{"formula": "Cu2NI", "sg": "I-4m2", "case": "(100) face, 7.1 Å thick film", "xc": "PET-OMAD-S (machine-learned potential)", "surface energy σ [J/m^2]": 0.32}
{"formula": "ZrPtSi", "sg": "Pnma", "xc": "MACE-MPA-0+D3(BJ) (machine-learned potential)", "enthalpy of formation [eV/atom]": -1.24}